[vdW-DF2] SiH(NMe2)3 adsorbed on bare Ru(0001), coverage 0.99 × 10¹⁴ cm⁻², molecular state (remark: at best metastable, as a reacted form is lower in r2SCAN+rVV10): shortest N-Ru bond length between adsorbate and surface = 2.53 Å